When hexagonal GaAl₂C [P6₃/mmc] is calculated with r2SCAN, the electron-phonon coupling parameter λ_ep is 0.64, the partial λ of the lowest three phonon branches relative to λ_tot is 59 %, the T_c is 2.3 K, the T_c^aniso is 3.8 K, the McMillan T_c is 2.6 K and the Tc (Allen-Dynes) is 2.7 K.
We ran r2SCAN+U on orthorhombic FeGe₂O₄ [Imma] (remark: has imaginary modes) and found that its maximum imaginary frequency in the phonon spectrum (given as negative) is -244 1/cm, its phonon cutoff frequency is 661 1/cm and its highest long-wavelength LO phonon frequency ω_LO is 661 1/cm.
When monoclinic Y₂SnS₄ [C2/m] is calculated with r2SCAN+rVV10 and r2SCAN, the centre of the most intense infrared absorption band is 221 1/cm, the integrated IR intensity (strongest peak) is 1149 km/mol, the combined IR intensity of all vibrational modes is 4996 km/mol and the highest polar LO phonon frequency is 341 1/cm.
When electrons in orthorhombic Cd₂BeO₃ [Cmc2₁] is calculated with r2SCAN + spin-orbit coupling, the maximum PF/τ at 300 K is 2.1 ×10¹⁰ W/(m K² s), the maximum PF/τ at 600 K is 5.7 ×10¹⁰ W/(m K² s) and the maximum PF/τ at 900 K is 10 ×10¹⁰ W/(m K² s).